Simulation summary

Within r2SCAN meta-GGA, an In atom (bonded to 5 O; 3.08 Å from the defect) at interstitial H (charge -1; as a hydroxyl; nearest metals In at 2.5 Å, Ga at 2.7 Å, In at 2.8 Å, In at 2.8 Å and In at 3.1 Å) in amorphous indium gallium oxide with an atomic In:Ga ratio of 3:1 (remark: not checked against measurements; a learned potential made the glass; metals trap two of the electrons, and in HSE06 such forms are almost never as stable as charge +1; without the cell's charged background, about 0.2 eV higher per unit of positive charge; with the core hole its sign may differ) is found to have an initial-state contribution to the In 1s binding energy shift from the average over In atoms in the defect-free film of 0.19 eV and an In 1s binding energy shift in the initial-state approximation, relative to the same atom without the defect of 0.01 eV.
A C atom (in C6H14N; bonded to H, N and 2 C; C-N 1.47 Å, C-C 1.53 to 1.54 Å) of the adsorbed product of the step SiH3* → SiH2* + H* (earlier: SiH3(NiPr2) dissociates at its bond to NiPr2) on clean (101) face of TiO2 in the anatase structure (coverage 0.86 per nm²) was studied in r2SCAN ΔSCF on r2SCAN+rVV10 geometries (remark: its lab check passed, but had no case like this; the product may have lower forms), where its E_B(C 1s) (adsorbate-free surface E_vac = 0, calibrated to one experimental line) equals 290.77 eV.
Within HSE06 ΔSCF on r2SCAN geometries, the Mg-C pair (Mg_B–C_B) in h-BN (at the measured lattice, charge 0, atom: N with 1 C at 1.30 Å, 1 B at 1.44 Å and 1 Mg at 1.94 Å, 1.3 Å from the defect) (remark: such values missed their lab check) is found to have a N 1s binding energy shift with respect to the pristine bulk of -0.46 eV.
Reacted SiH4 (split into SiH (on Pt) and 3 × H (on Pt)) on bare Pt(111) surface (coverage 0.94 per nm²) was studied in r2SCAN on r2SCAN+rVV10 geometries (remark: other products may be lower), where its Φ (with adsorbate) equals 5.27 eV.
Within transition-state theory with Eckart tunneling on ωB97M-V//ωB97X-D3(BJ), the gas-phase protolysis Ru(CH3)Cp(CO)2 + CH3OH → Ru(CH3O)Cp(CO)2 + CH4 (remark: this method missed its lab check on rates) is found to have a log10(k_∞/cm³ molecule⁻¹ s⁻¹) at 100 °C of -35.9, a log10(k_∞/cm³ molecule⁻¹ s⁻¹) at 200 °C of -31.6, a log10(k_∞/cm³ molecule⁻¹ s⁻¹) at 300 °C of -28.6 and a log10(k_∞/cm³ molecule⁻¹ s⁻¹) at 400 °C of -26.5.
O trapped at a vacancy of Nb in Nb2N [P-31m] was studied in r2SCAN meta-GGA (remark: not checked against measurements), where its log₁₀ c_v for 50% O trapping at 100 °C (c_v in vacancies per host atom) equals -16.8, its log₁₀ c_v for 50% O trapping at 400 °C (c_v in vacancies per host atom) equals -9.7 and its log₁₀ c_v for 50% O trapping at 800 °C (c_v in vacancies per host atom) equals -6.4.
The Sn-P pair (Sn_In–P_In) in zinc-blende InP (charge +1, atom: P with 3 P at 2.24 Å, part of the defect) was studied in r2SCAN meta-GGA, where its ground-state partial charge on phosphorus from Bader analysis equals 0.00 e and its Bader charge difference Δq of P (defective minus pristine crystal) equals 0.82 e.
Within HSE06 hybrid DFT, H interstitial near the amorphous Y2O3/amorphous SiO2 interface (3.7 Å into the amorphous Y2O3 from interface 1, bonded to 1 O at charge +1, bonded to 3 Y at charge -1) (remark: one site in one model; the H stays a proton, with its electrons on the stack's own atoms) is found to have a net magnetic moment (spin only) in charge state 0 of 1 Bohr magnetons, a distance from the H atom to its nearest bonded neighbor, O, in the 0 charge state of 0.988 Å, a q_IAO(H), charge state 0 of 0.26 e and a highest Hirshfeld atomic spin density, on Y, q = 0 of 0.25 Bohr magnetons.
Within r2SCAN meta-GGA, an O atom (bonded to 2 In and 2 Zn; 2.04 Å from the defect) at an O vacancy with one H 4.3 Å away (charge -1; as H on metal; the missing O was bonded to 2 In and 2 Zn; the metals nearest to the vacant site are In at 1.7 Å, Zn at 1.9 Å, Zn at 2.0 Å, Zn at 2.6 Å and Zn at 3.3 Å) in amorphous mixed oxide of indium, gallium and zinc in the atomic proportions 1:1:2 (remark: such values missed their lab check; a learned potential made the glass; it may ionize in a larger cell; metals trap two of the electrons, and in HSE06 such forms are almost never as stable as charge +1; includes a lasting rearrangement of the glass) is found to have a ¹⁷O QCC (C_Q) of 1.75 MHz and an asymmetry parameter η of the electric field gradient tensor of 0.47.
Within r2SCAN+rVV10, an unsupported (010) nanosheet comprising 6 cationic layers of orthorhombic Pca21-ZrO2 (polar axis c, 2×1 cell, bare, doped with 1 Al for Zr and 1 interstitial H per 54 Å² cell, dopants in the second cation layer) (remark: not checked against measurements) is found to have an ECN_av(Al) of 4.9, a ⟨d_bond⟩ of Al of 1.825 Å, an average Bader charge on the aluminum atoms of 2.49 e, a shortest Al–H distance of 2.78 Å and an average bond vector change in regions remote from the dopants of 0.04 Å.
a 3-atom Mg cluster on bare WC(0001), ending in W (lowest flat-lying form) was studied in r2SCAN+rVV10, where its minimum intra-cluster Mg-Mg bond length equals 2.97 Å, its d_min to surface W equals 2.92 Å, its sum of the Hirshfeld spin moments of the cluster atoms equals 0.5 Bohr magnetons and its cluster–support adhesion energy, E_adh (gas-phase cluster fixed in the adsorbed geometry as reference, positive for binding) equals 5.90 eV.
The Nb-Mg pair (Nb_Hf–Mg_Hf) in monoclinic HfO2 [P21/c, no. 14] (charge -2, spin 1/2, about C1 symmetry, nucleus: O with 1 Nb at 2.04 Å and 2 Hf at 2.04 to 2.14 Å, 2.04 Å from the atom with the most spin) was studied in r2SCAN on HSE06 geometries, where its oxygen-17 quadrupole coupling constant (QCC) equals -1.35 MHz and its atomic spin population (Voronoi partitioning) equals 0.029 electrons.